Simulation summary

BaCaMnCoO5 (I4/mmm, tetragonal) (uniaxial [001] strain of +1%) was studied in HSE, where its maximum local spin moment equals 3.492 μ_B.

La2Pt8P (Amm2, orthorhombic) (+2.4% axial strain along [100] at fixed cross-section) was studied in r²SCAN, where its ⟨dNN⟩ equals 2.583 Å, its shortest center-to-vertex distance in the P coordination polyhedron equals 2.235 Å and its first-shell P bond distance (max.) equals 2.474 Å.